Computed values

## 1T-vanadium diselenide in P-3m1, +1.5% shear strain between [1-100] and [11-20]
r2SCAN+D3(BJ) results
remark: without LO-TO splitting
top optical phonon: 316 cm⁻¹

## Pb3SnS3Se in R3m
DFT-PBEsol results
remark: without LO-TO splitting
top optical phonon: 227 cm⁻¹

## ZnPb5Se6 in C2/m
DFT-r2SCAN results
remark: without LO-TO splitting
top optical phonon: 160 cm⁻¹

## Cd5SeTe4 in R3m, on the lattice of Hg5SeTe4
DFT-PBEsol results
remark: without LO-TO splitting
top optical phonon: 179 cm⁻¹

## Cd3ZnSe3Te in Cm, at 1.5 GPa
DFT-HSE06 results
remark: without LO-TO splitting
top optical phonon: 201 cm⁻¹

## YNiB2 in Amm2, +1.5% uniaxial strain along [100]
DFT-PBEsol results
remark: without LO-TO splitting
top optical phonon: 1009 cm⁻¹

## ScBiSbInO6 in R3
DFT-r2SCAN results
remark: without LO-TO splitting
top optical phonon: 692 cm⁻¹

## Rb2AuF in Cmcm
DFT-PBEsol results
remark: without LO-TO splitting
top optical phonon: 234 cm⁻¹

## Cd3Zn5S6Se2 in P3m1
DFT-PBEsol results
remark: without LO-TO splitting
top optical phonon: 335 cm⁻¹

## ScNbCo4 in F-43m, +1% biaxial strain in the (110) plane
DFT-r2SCAN results
remark: without LO-TO splitting
top optical phonon: 333 cm⁻¹

## NiTi in P21/m, -1% uniaxial strain along [100]
DFT-r2SCAN results
remark: without LO-TO splitting
top optical phonon: 256 cm⁻¹

## BaHBrCl in Pm, -1% biaxial strain in the (001) plane
r2SCAN+D4 results
remark: without LO-TO splitting
top optical phonon: 4346 cm⁻¹